First-principles data

When a 4-layer stack of MoS2 in AbA BcB CaC AbA stacking (sites lettered from the bottom, anions in capitals) is calculated with DFT-LDA (remark: not checked against measurements), the calculated band gap is 0.82 eV.

We ran HSE06 on r2SCAN+rVV10 geometries on polar o-ZrO₂ co-doped on the cation sublattice with Lu (3.12%) and Nb (3.12%) (zero stress, single Zr₃₀LuNbO₆₄ SQS, lowest-energy unconstrained switching path found, 32 f.u. reversed) and found that its calculated band gap (at the transition state) is 4.92 eV.

When ZrO₂:Ti (Pca2₁, Ti on 6.25% of cation sites) ((001) film, εxx = εyy = +1%, single SQS cell (Zr₃₀Ti₂O₆₄), lowest unconstrained switching pathway found, 32 f.u. switched) is calculated with HSE06 on r2SCAN+rVV10 geometries, the calculated band gap (at the transition state) is 4.92 eV.

When tetragonal (P42/nmc) Hf0.5Zr0.5O2 with Sr on 3.12% of the cation sites and compensating vacancies on 1.56% of the O sites (clamped to the polar phase's (111) plane at +1% biaxial strain, in its own lowest orientation, one quasi-random Zr16Hf15SrO63 cell) is calculated with DFT (r2SCAN) (remark: not checked against measurements; the tetragonal cell is distorted, and is tetragonal only on average), the calculated band gap (counting any defect levels) is 4.56 eV.

When SrHfO₃ crystallized in a perovskite lattice ((110) epitaxial film at a biaxial misfit strain of 0%, P1̄ phase) is calculated with DD-PBE0 on r2SCAN+rVV10 geometries (remark: not checked against measurements), the calculated band gap is 6.38 eV.

We ran DFT (PBEsol) on tetragonal (P42/nmc) ZrO2 with Li on 6.25% of the cation sites and compensating vacancies on 4.69% of the O sites (stress-free, one quasi-random Zr30Li2O61 cell) (remark: not checked against measurements; the tetragonal cell has distorted in this method) and found that its calculated band gap (counting any defect levels) is 3.77 eV.

We ran DFT-LDA on perovskite SrTiO3 ((111) film at -2% biaxial strain, space group P-1) (remark: not checked against measurements) and found that its calculated band gap is 1.99 eV.

We ran HSE06 on r2SCAN+rVV10 geometries on polar orthorhombic (Pca21) ZrO2 with Ge on 6.25% of the cation sites ((001) film at -3% biaxial strain, one quasi-random Zr30Ge2O64 cell, lowest unconstrained path found for polarization reversal in 32 formula units) and found that its calculated band gap (at the transition state) is 5.50 eV.

We ran HSE06 on r2SCAN+rVV10 geometries on cubic (zinc blende) Al₀.₆₇Sc₀.₃₃N with 6.25 cation% substitutional Mg and compensating N vacancies (2.08% of N sites) (fully relaxed, single Al₂₉Sc₁₆Mg₃N₄₇ SQS) (remark: this method missed its lab check) and found that its calculated band gap (counting any defect levels) is 2.48 eV.

We ran HSE06 on r2SCAN+rVV10 geometries on polar orthorhombic (Pca21) Hf0.5Zr0.5O2 with Ca on 3.12% of the cation sites and compensating vacancies on 1.56% of the O sites ((111) film at 0% biaxial strain, one quasi-random Zr16Hf15CaO63 cell, lowest unconstrained path found for polarization reversal in 32 formula units) and found that its calculated band gap (at the transition state) is 5.58 eV.

When polar orthorhombic (Pca21) HfO2 with Al on 6.25% of the cation sites and Ta on 6.25% of the cation sites (stress-free, one quasi-random Hf28Al2Ta2O64 cell, lowest unconstrained path found for polarization reversal in 32 formula units) is calculated with HSE06 on r2SCAN+rVV10 geometries, the calculated band gap (at the transition state) is 5.56 eV.

When tetragonal Hf₀.₅Zr₀.₅O₂:Sc,Ta (P42/nmc, 12.5% Sc and 12.5% Ta relative to all cations) (fully relaxed, single Hf₁₂Zr₁₂Sc₄Ta₄O₆₄ SQS) is calculated with HSE06 on r2SCAN+rVV10 geometries (remark: not checked against measurements), the calculated band gap (counting any defect levels) is 5.55 eV.

We ran HSE06 on r2SCAN+rVV10 geometries on a parallel bilayer of BN in Ab Bc stacking (at +2% biaxial strain, sites lettered from the bottom, anions in capitals) (remark: not checked against measurements) and found that its calculated band gap is 5.70 eV.

We ran DFT-LDA on P42/nmc tetragonal ZrO₂, Pb on 3.12% of cation sites, compensating O vacancies on 1.56% of O sites (fully relaxed, single Zr₃₁PbO₆₃ SQS) (remark: not checked against measurements) and found that its calculated band gap (counting any defect levels) is 3.11 eV.

We ran hybrid DFT (HSE06) on polar orthorhombic (Pca21) Hf0.5Zr0.5O2 with Ge on 3.12% of the cation sites (stress-free, one quasi-random Zr16Hf15GeO64 cell) (remark: not checked against measurements) and found that its calculated band gap (counting any defect levels) is 5.63 eV.

We ran HSE06 on r2SCAN+rVV10 geometries on wurtzite AlN with La on 33.3% of the cation sites ((0001) film at -3% biaxial strain, one quasi-random Al32La16N48 cell) (remark: this method missed its lab check) and found that its calculated band gap (counting any defect levels) is 3.05 eV.

We ran DFT-LDA on P42/nmc tetragonal ZrO₂, Mn on 9.38% of cation sites, compensating O vacancies on 4.69% of O sites (fully relaxed, single Zr₂₉Mn₃O₆₁ SQS) (remark: not checked against measurements; an electronic state is unsure) and found that its calculated band gap (counting any defect levels) is 0.91 eV.

We ran HSE06 on r2SCAN+rVV10 geometries on wurtzite-type Al₀.₆₇Sc₀.₃₃N doped with beryllium on 8.33% of the cation sites and oxygen on 8.33% of the anion sites (zero stress, single Al₂₈Sc₁₆Be₄N₄₄O₄ SQS, lowest-energy unconstrained switching path found, 48 f.u. reversed) and found that its calculated band gap (at the transition state) is 4.03 eV.

We ran HSE06 on r2SCAN+rVV10 geometries on Lu-substituted m-phase ZrO₂ (P21/c) with a Lu cation fraction of 6.25% and a compensating O-vacancy fraction of 1.56% (in-plane lattice fixed to the polar phase's (001) plane at +2% biaxial strain, most stable orientation of this phase, one Zr₃₀Lu₂O₆₃ special quasirandom structure) (remark: not checked against measurements) and found that its calculated band gap (counting any defect levels) is 5.01 eV.

We ran HSE06 on r2SCAN+rVV10 geometries on Mg-Hf co-doped wurtzite AlN with 12.5% Mg and 12.5% Hf on the cation sites (zero stress, single Al₃₆Mg₆Hf₆N₄₈ SQS, lowest-energy unconstrained switching path found, 48 f.u. reversed) and found that its calculated band gap (at the transition state) is 3.69 eV.

When o-Hf₀.₅Zr₀.₅O₂ (Pca2₁, polar) with 4.69% of O sites vacant and uncompensated (fully relaxed, single Hf₁₆Zr₁₆O₆₁ SQS) is calculated with hybrid DFT (HSE06) (remark: not checked against measurements), the calculated band gap (counting any defect levels) is 2.16 eV.

We ran DFT-LDA on tetragonal (P42/nmc) Hf0.5Zr0.5O2 with Sc on 3.12% of the cation sites and P on 3.12% of the cation sites (stress-free, one quasi-random Hf15Zr15ScPO64 cell) (remark: not checked against measurements) and found that its calculated band gap (counting any defect levels) is 4.17 eV.

We ran r2SCAN+rVV10 on polar o-Hf₀.₅Zr₀.₅O₂ co-doped on the cation sublattice with Y (6.25%) and Ta (6.25%) (film orientation (001), +2% biaxial strain, Hf₁₄Zr₁₄Y₂Ta₂O₆₄ simulation cell, one quasi-random structure) (remark: not checked against measurements) and found that its calculated band gap (counting any defect levels) is 4.19 eV.

When ZrO₂ doped with 6.25% Mo (cation-site basis) in the polar orthorhombic Pca2_1 phase, with 3.12% cation vacancies (cation-site basis) as charge compensation (zero stress, single Zr₂₉Mo₂O₆₄ SQS, lowest-energy unconstrained switching path found, 32 f.u. reversed) is calculated with HSE06 on r2SCAN+rVV10 geometries, the calculated band gap (at the transition state) is 3.54 eV.

We ran HSE06 on r2SCAN+rVV10 geometries on Ba-doped polar orthorhombic Hf₀.₅Zr₀.₅O₂ (Pca2₁) with Ba on 3.12% of cation sites and charge-compensating vacancies on 1.56% of O sites (fully relaxed, one Zr₁₆Hf₁₅BaO₆₃ SQS, uniform switching through the tetragonal P4_2/nmc structure) and found that its calculated band gap (at the transition state) is 5.36 eV.

When tetragonal HfO₂ in P42/nmc with Si at 3.12% of the cation sites and uncompensated O vacancies at 3.12% of the O sites (fully relaxed, single Hf₃₁SiO₆₂ SQS) is calculated with hybrid DFT (HSE06) (remark: not checked against measurements; the tetragonal cell is distorted, and is tetragonal only on average), the calculated band gap (counting any defect levels) is 2.51 eV.

When wurtzite AlN with 8.33% B on the cation sublattice (film orientation (0001), -3% biaxial strain, Al₄₄B₄N₄₈ simulation cell, one quasi-random structure) is calculated with HSE06 on r2SCAN+rVV10 geometries (remark: this method missed its lab check), the calculated band gap (counting any defect levels) is 6.05 eV.

We ran r2SCAN+rVV10 on layered hexagonal AlN alloyed with B and Lu (8.33% and 8.33% of the cation sublattice, respectively), flat layers imposed (fully relaxed, single Al₄₀B₄Lu₄N₄₈ SQS) (remark: the same calculation in HSE06 missed its lab check) and found that its calculated band gap (counting any defect levels) is 3.19 eV.

When B-doped polar orthorhombic HfO₂ (Pca2₁) with B on 12.5% of cation sites and charge-compensating vacancies on 3.12% of O sites (fully relaxed, one Hf₂₈B₄O₆₂ SQS, uniform switching through the tetragonal P4_2/nmc structure) is calculated with HSE06 on r2SCAN+rVV10 geometries (remark: the tetragonal structure is no minimum here, so the path may pass by others), the calculated band gap (at the transition state) is 5.80 eV.

We ran HSE06 on r2SCAN+rVV10 geometries on cubic rocksalt (B1) ZnO with 16.7% cadmium substitution on the cation sublattice (fully relaxed, single Zn₄₀Cd₈O₄₈ SQS) (remark: this method missed its lab check) and found that its calculated band gap (counting any defect levels) is 2.08 eV.

When the antipolar Pbca phase of Hf₀.₅Zr₀.₅O₂ with Gd substituted on 6.25% of the cation sites and 1.56% of the O sites vacant for charge compensation (in-plane lattice fixed to the polar phase's (111) plane at +1% biaxial strain, most stable orientation of this phase, one Hf₁₅Zr₁₅Gd₂O₆₃ special quasirandom structure) is calculated with DFT (r2SCAN) (remark: not checked against measurements; 4f levels left out), the calculated band gap (counting any defect levels) is 4.08 eV.

We ran DFT (PBEsol) on Pb-substituted m-phase HfO₂ (P21/c) with a Pb cation fraction of 9.38% and a compensating O-vacancy fraction of 4.69% (fully relaxed, single Hf₂₉Pb₃O₆₁ SQS) (remark: not checked against measurements) and found that its calculated band gap (counting any defect levels) is 2.76 eV.